Calculated properties

(100) surface of HfF₄ with one extra HfF₄ unit, added Hf atom (originally bonded to 6 F) carrying 1 Cl (the surface has 1 F fewer), surface unit cell of 1.52 nm² by r²SCAN+rVV10 -> Bader charge of the Hf atom 2.81 e, outward atomic displacement of Hf 0.00 Å, shortest bond length between the Hf atom and the surface 2.07 Å, no. of Hf-surface bonds left 4
HfF₄ (amorphous), top Hf atom (originally bonded to 6 F) carrying 3 hfac (the surface has 3 F fewer), surface unit cell of 1.39 nm² by r²SCAN+rVV10 (remark: a state may be metastable; crowded by its periodic images; includes a rearrangement of the surface; one site of one small amorphous model) -> Bader charge of the Hf atom 2.85 e, Q_Bader(ligands, total) -2.02 e, outward atomic displacement of Hf 0.93 Å, shortest bond length between the Hf atom and the surface 2.04 Å, no. of Hf-surface bonds left 2
ordered Mg₀.₅Zn₀.₅O (space group Pmc2₁, orthorhombic), Hf substitutional on Zn (Hf_{Zn}), atomically ordered alloy by r²SCAN -> Bader charge of the Hf atom in charge state +2 2.58 e
tausonite (SrTiO₃), Hf substitutional on Sr (Hf_{Sr}) by r²SCAN -> Bader charge of the Hf atom in charge state +2 2.68 e
zinc-blende BN, Hf substitutional on B (Hf_{B}) by r²SCAN -> Bader charge of the Hf atom in charge state +1 2.28 e
bare amorphous HfO₂ surface, top Hf atom (originally bonded to 5 O) carrying 4 CH3COO (the surface has 4 H on its O atoms), surface unit cell of 1.19 nm² by r²SCAN+rVV10 (remark: a state may be metastable; crowded by its periodic images; one patch of a glass that a learned potential made) -> Bader charge of the Hf atom 2.74 e, Q_Bader(ligands, total) -2.98 e, outward atomic displacement of Hf 1.89 Å, shortest bond length between the Hf atom and the surface 1.95 Å, no. of Hf-surface bonds left 2